Q: What does HSE06 ΔSCF on r²SCAN+rVV10 geometries give for an N atom (in C9H24HfN3; bonded to 2 C and Hf; one of 3 alike) of the adsorbed product of the step O-H* + Hf(NEtMe)4 → O-Hf(NEtMe)3* + HNEtMe on hydroxylated alpha-phase Al2O3 (0001) with 15.3 × 10¹⁴ bridging OH groups per cm² (θ = 0.73 nm⁻²) (remark: its lab check passed, but had no case like this; the product may have lower forms)?
A: The binding energy Eb of the nitrogen 1s level with respect to the vacuum level of the surface without adsorbates (calibrated to one measured line) is 401.23 eV.

Q: What does r²SCAN ΔSCF on r²SCAN+rVV10 geometries give for an N atom (bonded to 2 H and C) of intact adsorbed aniline on clean (010) face of orthorhombic NiSi (Pnma, shortest axis b) (θ = 0.89 nm⁻²) (remark: its lab check passed, but had no case like this; the thin slab distorts; the surface is metastable, as it has a lower form)?
A: The Fermi-referenced N 1s XPS binding energy calibrated to a single measured peak is 400.02 eV.

Task: estimate the PBEsol ΔSCF on r²SCAN+rVV10 geometries result for an N atom (bonded to 2 C and Zr, and to In of the surface) of intact adsorbed Zr(NMe2)4 on clean amorphous InGaZnO4 surface (θ = 0.86 nm⁻²) (remark: its lab check passed, but had no case like this; one small patch, and a learned potential made the glass; partly dissociated, with a bond stretched by over 18%).
Answer: binding energy Eb of the nitrogen 1s level with respect to the vacuum level of the surface without adsorbates (calibrated to one measured line) 403.94 eV

Q: What does r²SCAN ΔSCF on r²SCAN+rVV10 geometries give for a surface N atom (bonded to 3 Si, and to B of the adsorbate; 0.1 Å below the adsorbate-free surface's top heavy atom) beside intact adsorbed BCl3 on bare β-Si3N4(0001) (coverage 0.67 per nm²) (remark: its lab check passed, but had no case like this; the surface is metastable, as it has a lower form; at best metastable, as a reacted form is lower)?
A: The binding energy Eb of the nitrogen 1s level with respect to the vacuum level of the surface without adsorbates (calibrated to one measured line) is 404.76 eV, the N 1s chemical shift referenced to the substrate's own N 1s line is 2.12 eV, the N 1s initial-state shift vs. the substrate line is 2.03 eV and the final-state relaxation term in BE(N 1s) − BE(substrate N 1s) is 0.09 eV.

Q: What does PBEsol ΔSCF on r²SCAN+rVV10 geometries give for a surface N atom (bonded to 2 H and Al; accepting 3 H bonds from N, donating an H bond to N; level with the adsorbate-free surface's top heavy atom) beside reacted HF (split into F (on Al) and H (on N)) on AlN(0001) with 0.75 ML NH2 and 0.25 ML NH3 together capping every top Al atom (θ = 1.00 nm⁻²) (remark: its lab check passed, but had no case like this; the slab has an unscreened polarization field; the slab's own field lowers the top's lines by roughly 0.55 eV against the substrate's; other products may be lower)?
A: The binding energy Eb of the nitrogen 1s level with respect to the vacuum level of the surface without adsorbates (calibrated to one measured line) is 401.29 eV and the N 1s chemical shift referenced to the substrate's own N 1s line is 0.44 eV.

Q: What does RPBE ΔSCF on r²SCAN+rVV10 geometries give for an N atom (bonded to O, and to 3 Mo of the surface) of intact adsorbed NO on Mo(110)-(2×1)-O (θ = 1/2, 3-fold hollow sites) (θ = 0.89 nm⁻²) (remark: a bond of the surface opens)?
A: The Fermi-referenced N 1s XPS binding energy calibrated to a single measured peak is 398.30 eV.

Q: What does HSE06 ΔSCF give for an N atom (bonded to 2 Si at 1.68 to 1.70 Å and 1 Hf at 2.13 Å; 0.5 Å into the amorphous SiO2 from the SiO2/HfO2 interface nearest the channel's lower face) in a stack of film of HfO2 on nitrided-SiO2/Si(001) (remark: atoms' shifts narrowly missed their lab check; one small model of the interface)?
A: The B.E. of the N 1s photoelectron line w.r.t. Ev of Si, after calibration to one measured line is 396.46 eV.

Q: What does HSE06 ΔSCF on r²SCAN+rVV10 geometries give for an N atom (in a molecule with no bond to the surface; bonded to 2 C; accepting an H bond from O) of intact adsorbed 1,2,4-triazole on amorphous SiO2 with 4.1 OH per nm² (coverage 0.69 per nm²) (remark: its lab check passed, but had no case like this; one small patch, and a learned potential made the glass; the surface is metastable, as it has a lower form)?
A: The binding energy Eb of the nitrogen 1s level with respect to the vacuum level of the surface without adsorbates (calibrated to one measured line) is 405.37 eV.

Task: estimate the HSE06 ΔSCF on r²SCAN+rVV10 geometries result for an N atom (in F2N; bonded to 2 F, and to Si of the surface) of reacted NF3 (split into F2N (on Si) and F (on Si)) on H/Si(111) (1 ML, one H on each top Si) (θ = 0.87 nm⁻²) (remark: other products may be lower; less sure, as electrons probably drifted into a level that the hole pulls down).
Answer: binding energy Eb of the nitrogen 1s level with respect to the vacuum level of the surface without adsorbates (calibrated to one measured line) 406.80 eV

Q: What does HSE06 ΔSCF on r²SCAN+rVV10 geometries give for an N atom (in C8H26N4Zr; bonded to H, 2 C and Zr; donating an H bond to O; one of 2 alike) of reacted Zr(NMe2)4 (turned into C8H26N4Zr (with H2 from the slab, on O)) on 4H-SiC(0001), with one OH on each top Si atom (coverage 1.02 per nm²) (remark: its lab check passed, but had no case like this; an idealized termination; other products may be lower)?
A: The binding energy Eb of the nitrogen 1s level with respect to the vacuum level of the surface without adsorbates (calibrated to one measured line) is 403.93 eV.

Task: estimate the HSE06 ΔSCF result for an added N atom (bonded to 2 H at 1.01 Å and 1 Si at 1.71 Å; 2.7 Å into the amorphous SiO2 from the interface) at a Si dangling bond (backed by three O) with added NH2 (charge 0; 2.7 Å into the amorphous SiO2 from the interface) in a stack of SiO2 layer on the (001) surface of silicon (remark: atoms' shifts narrowly missed their lab check; one small model of the interface).
Answer: B.E. of the N 1s photoelectron line w.r.t. Ev of Si, after calibration to one measured line 398.61 eV

Q: What does r²SCAN ΔSCF on HSE06 geometries give for an added N atom (bonded to 2 Si at 1.63 Å with an angle of 140°; 0.1 Å into the Si0.5Ge0.5 from the interface) at an O vacancy with added N (charge -1; 0.1 Å into the Si0.5Ge0.5 from the interface) in a stack of SiO2/Si0.5Ge0.5(001) system with the in-plane lattice parameter fixed to that of Si (remark: atoms' shifts narrowly missed their lab check; one small model of the interface; the alloy is an ordered stand-in; includes a wider rearrangement of the stack; atoms move off their sites)?
A: The E_VBM(Si0.5Ge0.5) − ECL(N 1s), calibrated to one measured line is 395.02 eV.

Q: What does PBEsol ΔSCF on r²SCAN+rVV10 geometries give for an N atom (in C2H6N; bonded to 2 C, and to 2 Cu of the surface) of the adsorbed product of the step Ti(NMe2)4 → Ti(NMe2)3* + NMe2* on bare Cu(111) (coverage 1.14 per nm²) (remark: its lab check passed, but had no case like this; the product may have lower forms)?
A: The Fermi-referenced N 1s XPS binding energy calibrated to a single measured peak is 397.95 eV.

Q: What does PBEsol ΔSCF on r²SCAN+rVV10 geometries give for an N atom (in C6H18HfN3; bonded to 2 C and Hf) of the adsorbed product of the step Hf(NMe2)4 → Hf(NMe2)3* + NMe2* on bare monoclinic-phase HfO2 (-111) substrate (θ = 0.76 nm⁻²) (remark: its lab check passed, but had no case like this; the product may have lower forms)?
A: The binding energy Eb of the nitrogen 1s level with respect to the vacuum level of the surface without adsorbates (calibrated to one measured line) is 403.15 eV.

Task: estimate the PBEsol ΔSCF on r²SCAN+rVV10 geometries result for an N atom (in C6H18N3Sn; bonded to 2 C and Sn) of reacted Sn(NMe2)4 (split into C6H18N3Sn (on Ru) and C2H6N (on Ru)) on uncovered (0001) face of ruthenium (θ = 0.99 nm⁻²) (remark: its lab check passed, but had no case like this; other products may be lower; the hole is probably overscreened in this small cell; a charge-transfer final state, so the main line may lie higher).
Answer: Fermi-referenced N 1s XPS binding energy calibrated to a single measured peak 398.14 eV

Task: estimate the LAK ΔSCF on r²SCAN geometries result for an N atom (bonded to 6 Ti at 2.11 to 2.13 Å; 4.2 Å into the electrode from the electrode's outer plane) in a stack of TiN(001)/a-Al2O3/TiN(001) stack (remark: atoms' shifts narrowly missed their lab check; one small model of the interface; the stack has a lower, rebuilt form).
Answer: XPS binding energy of N 1s with respect to the Fermi level, calibrated to a single experimental line 397.06 eV and XPS binding-energy shift of N 1s referenced to the average line in the electrode's interior 0.00 eV